DFT results

| Crystal | Symmetry | Method | Result |
|---|---|---|---|
| RbCdRhBr6 | P312, No. 149 | r2SCAN + spin-orbit coupling | spin-orbit-induced spin splitting in the valence band 5 meV; CB spin splitting 1 meV |
| SrO | Pm-3m, No. 221 | r2SCAN + spin-orbit coupling | spin-orbit-induced spin splitting in the valence band 0.00 meV; linear-in-k valence-band spin-splitting parameter 0.00 eV Å; CB spin splitting 0.00 meV; spin-splitting coefficient α for conduction electrons 0.00 eV Å |
| Sr5Ge2P6 | Pbam, No. 55 | r2SCAN + spin-orbit coupling | spin-orbit-induced spin splitting in the valence band 0.00 meV; linear-in-k valence-band spin-splitting parameter 0.00 eV Å; CB spin splitting 0.00 meV; spin-splitting coefficient α for conduction electrons 0.00 eV Å |
| Ba2AgCuTe2F2 | P-4m2, No. 115 | r2SCAN + spin-orbit coupling | spin-orbit-induced spin splitting in the valence band 0.00 meV; CB spin splitting 0.00 meV; spin-splitting coefficient α for conduction electrons 0.11 eV Å |
| MgCd3O4 | Pmmm, No. 47 | r2SCAN + spin-orbit coupling | spin-orbit-induced spin splitting in the valence band 0.00 meV; linear-in-k valence-band spin-splitting parameter 0.00 eV Å; CB spin splitting 0.00 meV; spin-splitting coefficient α for conduction electrons 0.00 eV Å |
| C18H10N4O4Zn | P-1 | r2SCAN + spin-orbit coupling | spin-orbit-induced spin splitting in the valence band 0.00 meV; linear-in-k valence-band spin-splitting parameter 0.00 eV Å; CB spin splitting 0.00 meV; spin-splitting coefficient α for conduction electrons 0.00 eV Å |
| C6H9NO4 | P212121, No. 19 | r2SCAN + spin-orbit coupling | spin-orbit-induced spin splitting in the valence band 0.00 meV; CB spin splitting 0.00 meV |
| C7H12O6 | P21, No. 4 | r2SCAN + spin-orbit coupling | spin-orbit-induced spin splitting in the valence band 0.00 meV; CB spin splitting 0.00 meV |
| Li4Ge | P213, No. 198 | r2SCAN + spin-orbit coupling | spin-orbit-induced spin splitting in the valence band 7 meV; CB spin splitting 9 meV |
| Ba2Bi2O5 | P21/c, No. 14 | r2SCAN + spin-orbit coupling | spin-orbit-induced spin splitting in the valence band 0.00 meV; linear-in-k valence-band spin-splitting parameter 0.00 eV Å; CB spin splitting 0.00 meV; spin-splitting coefficient α for conduction electrons 0.00 eV Å |
| C40 WSi2 | - | r2SCAN + spin-orbit coupling | spin-orbit-induced spin splitting in the valence band 2 meV; linear-in-k valence-band spin-splitting parameter 0.13 eV Å; CB spin splitting 16 meV; spin-splitting coefficient α for conduction electrons 0.44 eV Å |
| K2ZnGeBr6 | R3 | r2SCAN + spin-orbit coupling | spin-orbit-induced spin splitting in the valence band 14 meV; CB spin splitting 0.00 meV |
| Mg2InNbN4 | Pmn21, No. 31 | r2SCAN + spin-orbit coupling | spin-orbit-induced spin splitting in the valence band 0.00 meV; CB spin splitting 0.00 meV |
| La5GaSe8 | I-4, No. 82 | r2SCAN + spin-orbit coupling | spin-orbit-induced spin splitting in the valence band 0.00 meV; linear-in-k valence-band spin-splitting parameter 0.08 eV Å; CB spin splitting 0.00 meV |
| C18H16O5S | P-1, No. 2 | r2SCAN + spin-orbit coupling | spin-orbit-induced spin splitting in the valence band 0.00 meV; linear-in-k valence-band spin-splitting parameter 0.00 eV Å; CB spin splitting 0.00 meV; spin-splitting coefficient α for conduction electrons 0.00 eV Å |
| C5H16CrN2O4 | P-1, No. 2 | r2SCAN + spin-orbit coupling | spin-orbit-induced spin splitting in the valence band 0.00 meV; linear-in-k valence-band spin-splitting parameter 0.00 eV Å; CB spin splitting 0.00 meV; spin-splitting coefficient α for conduction electrons 0.00 eV Å |